Computed values

| crystal | symmetry | theory | modulus of rigidity [GPa] | tensile modulus [GPa] | lateral contraction ratio ν | density ρ [g/cm³] | incompressibility K [GPa] | universal anisotropy index A^U |
|---|---|---|---|---|---|---|---|---|
| Sc<sub>3</sub>GaS<sub>6</sub> | Cmc2<sub>1</sub> | r²SCAN | 36.3 | 94.0 | 0.30 | 3.31 | 75.6 | 0.86 |
| SrAg<sub>2</sub>SiSe<sub>3</sub>S | P1 | r²SCAN+rVV10 | 17.5 | 46.7 | 0.34 | 5.23 | 44.7 | 0.56 |